DFT results

ReWS3Se (space group P3m1) was studied in DFT (PBE), where its electronic density of states near the Fermi level (within about 0.2 eV) equals 0.406 states/eV per atom. PbCuO2 (space group P4/nmm) was studied in WC, where its electronic density of states near the Fermi level (within about 0.2 eV) equals 0.259 states/eV per atom. Within DFT (PBE), Ag2CoCu (space group Pmm2, #25) is found to have an electronic density of states near the Fermi level (within about 0.2 eV) of 0.935 states/eV per atom, a mean magnitude of the group velocity on the Fermi surface of 2.739 10⁵ m/s, a DOS spin polarization near E_F of -67.59 % and a largest atomic spin magnetic moment of 1.676 μB. AgAs2 (space group Pnnm) was studied in DFT (PBE), where its electronic density of states near the Fermi level (within about 0.2 eV) equals 0.255 states/eV per atom. CoFe2Ru (space group P4/mmm, #123) was studied in DFT (PBE), where its electronic density of states near the Fermi level (within about 0.2 eV) equals 1.202 states/eV per atom, its mean magnitude of the group velocity on the Fermi surface equals 2.395 10⁵ m/s, its DOS spin polarization near E_F equals -2.40 % and its largest atomic spin magnetic moment equals 2.802 μB. Ga3SbS4 (space group I4/mmm) (-1.5% biaxial strain in the (001) plane) was studied in DFT (PBEsol) (remark: doubtful), where its electronic density of states near the Fermi level (within about 0.2 eV) equals 0.457 states/eV per atom. Within r2SCAN meta-GGA, CoFeMnNi (space group Pmm2, #25) (remark: not the ground state) is found to have an electronic density of states near the Fermi level (within about 0.2 eV) of 0.734 states/eV per atom, a mean magnitude of the group velocity on the Fermi surface of 3.360 10⁵ m/s, a DOS spin polarization near E_F of -48.68 % and a largest atomic spin magnetic moment of 3.256 μB. Ag4AsSb (space group P4mm, #99) was studied in DFT (PBE), where its electronic density of states near the Fermi level (within about 0.2 eV) equals 0.424 states/eV per atom. Within PBE+rVV10L, α-MnTe (space group P63/mmc, #194) (-3% biaxial strain in the (0001) plane) (remark: doubtful) is found to have an electronic density of states near the Fermi level (within about 0.2 eV) of 0.190 states/eV per atom. Within WC, Ag2CoCu5 (space group P3m1, #156) (-2.25% uniaxial strain along [1-100]) is found to have an electronic density of states near the Fermi level (within about 0.2 eV) of 0.488 states/eV per atom, a DOS spin polarization near E_F of -37.49 %, a largest atomic spin magnetic moment of 1.672 μB, a strain energy E_s of 3.303 meV per atom and an applied uniaxial stress (σ > 0 for tension) of -3.823 GPa. MoN2W (space group Imm2, #44) (-1% uniaxial strain along [100]) was studied in r2SCAN meta-GGA (remark: doubtful: the average over energy may be far from the value at the Fermi level itself, and can even change the other way), where its electronic density of states near the Fermi level (within about 0.2 eV) equals 0.417 states/eV per atom. Experimentally, FePd (CuAu type, P4/mmm) has an ordered moment of 2.9 μB (for Fe, ordered state). FePd (space group R-3m, #166) was studied in revPBE, where its electronic density of states near the Fermi level (within about 0.2 eV) equals 0.905 states/eV per atom, its mean magnitude of the group velocity on the Fermi surface equals 3.731 10⁵ m/s, its DOS spin polarization near E_F equals -68.85 % and its largest atomic spin magnetic moment equals 2.985 μB.